Computed values

zincblende zinc selenide, Hf replacing Zn | HSE06 (remark: spin-orbit coupling matters here, and is left out; less sure for a partly filled d or f shell; the host's gap may be too narrow) | (+/2+) defect level above the top of the valence band: 1.76 eV | (+/2+) defect level below the bottom of the conduction band: 0.66 eV
sinoite (disilicon dinitride oxide), Pt replacing Si | r2SCAN with HSE06 band edges (remark: spin-orbit coupling matters here, and is left out; less sure for a partly filled d or f shell; a charge may not be stable; the carriers may be the host's own; the host's gap may be too narrow) | (+/2+) defect level above the top of the valence band: 0.25 eV | (+/2+) defect level below the bottom of the conduction band: 6.37 eV
c-boron nitride, interstitial Al atom | r2SCAN with HSE06 band edges (remark: a lower state may be missing; the guest may have taken a host atom's site; an unsure finite-size correction; the host's gap may be too narrow) | (+/3+) defect level above the top of the valence band: 2.08 eV | (+/3+) defect level below the bottom of the conduction band: 3.71 eV
alpha-alumina, pair made of F replacing O and Mg replacing Al, most favourable atomic arrangement for each defect charge | HSE06 (remark: not checked against measurements) | (0/+) defect level above the top of the valence band: 0.30 eV | ∂(ε(+1/0) − E_VBM)/∂P: -7 meV/GPa | d[E_C − ε(+1/0)]/dP: 58 meV/GPa
tetragonal zirconia, Ru replacing Zr | HSE06 (remark: less sure for a partly filled d or f shell; the host's gap may be too narrow) | (+/4+) defect level above the top of the valence band: 1.44 eV | (+/4+) defect level below the bottom of the conduction band: 4.30 eV | (0/+) defect level above the top of the valence band: 2.34 eV | (0/+) defect level below the bottom of the conduction band: 3.40 eV | (-/0) defect level above the top of the valence band: 3.11 eV | (-/0) defect level below the bottom of the conduction band: 2.63 eV
2H-aluminum nitride, pair made of O replacing N and a vacant Al site, most favourable atomic arrangement for each defect charge | DD-r2SCAN (remark: not checked against measurements) | (2-/-) defect level above the top of the valence band: 2.99 eV | ∂(ε(-1/-2) − E_VBM)/∂P: 5 meV/GPa | d[E_C − ε(-1/-2)]/dP: 39 meV/GPa
Ru_W point defect in suspended monolayer 2H-WSe2 | HSE06 (remark: such values missed their lab check) | (+/2+) defect level above the top of the valence band: -0.20 eV | (+/2+) defect level below the bottom of the conduction band: 2.28 eV | charge-state transition energy E(+2/+1) on the absolute vacuum scale: -5.68 eV | (0/+) defect level above the top of the valence band: 0.62 eV | (0/+) defect level below the bottom of the conduction band: 1.45 eV | charge-state transition energy E(+1/0) on the absolute vacuum scale: -4.85 eV
F on Te's site in free-standing monolayer 2H-MoTe2 | rev-vdW-DF2 (remark: such values missed their lab check) | (0/+) defect level above the top of the valence band: 0.59 eV | (0/+) defect level below the bottom of the conduction band: 0.52 eV | charge-state transition energy E(+1/0) on the absolute vacuum scale: -4.49 eV